First-principles data

With DFT-PBEsol, we obtain for Ni5Li2Sn in I4/mmm, No. 139 a density ρ of 7.681 g cm⁻³, a mean nearest-neighbour distance of 2.425 Å, a cell length a of 3.993 Å, a lattice parameter c of 11.55 Å and an average distance from the Li site to its 12 nearest neighbors of 2.547 Å.
With GFN1-xTB (tight binding), we obtain for SiGe in Pmma, No. 51 a bulk elastic modulus of 77 GPa.
With DFT-PBEsol, we obtain for Y2BiS in Fd-3m, No. 227 a near-Fermi-level density of states (DOS, window half-width ≈ 0.4 eV) of 0.371 states/eV per atom.
With r²SCANh, we obtain for Cu2HgSiS2TeSe in P1, No. 1 a calculated direct band gap of 1.054 eV.
With DFT-r2SCAN, we obtain for Na3Ag3As2 in R-3m, No. 166 (uniaxial [1-100] strain of +2.4%) a mean atomic volume of 23.3 Å3/atom.
Calculations on BeZnHg3Te5 in Pm (-3% biaxial strain in the (001) plane) with PBE0 yield a calculated direct band gap of 1.331 eV.
Calculations on Cr5Ge3C in P63/mcm, No. 193 (uniaxial [0001] strain of -3.6%) with DFT-PBEsol yield a magnetic moment of 0.06 Bohr magnetons per atom.
Calculations on Hf3TiTa4Si4 in Amm2, No. 38 with HSEsol yield a near-Fermi-level density of states (DOS, window half-width ≈ 0.4 eV) of 0.360 states/eV per atom.
With DFT-HSE06, we obtain for germanium(IV) selenide (GeSe2) in I-42d, No. 122 (pressurized to 2 GPa) a volume change of -9.273 %.
Calculations on Ta4MoSe10 in R3m, No. 160 with r²SCAN+rVV10 yield a calculated energy band gap of 0.00 eV.
With DFT-HSE06, we obtain for Rb2SrSn2S4 in C2/m, No. 12 (under biaxial strain of -1% in the (001) plane) a mean atomic volume of 30.5 Å3/atom.
Calculations on SrCoNiP2 in F222, No. 22 (F222 ordering) with DFT-PBEsol yield a magnetic moment of 0.04 Bohr magnetons per atom.
With DFT-r2SCAN, we obtain for ScZrP2 in P4/mmm, No. 123 a cell length a of 3.752 Å, a lattice parameter c of 5.284 Å, a density ρ of 4.422 g cm⁻³ and a mean nearest-neighbour distance of 2.642 Å.
Calculations on Fe14CoPb in Cmmm, No. 65 with DFT-r2SCAN (remark: doubtful: it includes the strain energy of another functional's geometry) yield a ΔE_f of 0.12 eV per atom.
With DFT-r2SCAN, we obtain for Ag9Au in Pmmm, No. 47 a density ρ of 11.20 g cm⁻³, a mean nearest-neighbour distance of 2.888 Å and an average distance from the Au site to its 12 nearest neighbors of 2.909 Å.
Calculations on La2Pt8P in Amm2, No. 38 with TPSS yield a near-Fermi-level density of states (DOS, window half-width ≈ 0.4 eV) of 0.455 states/eV per atom.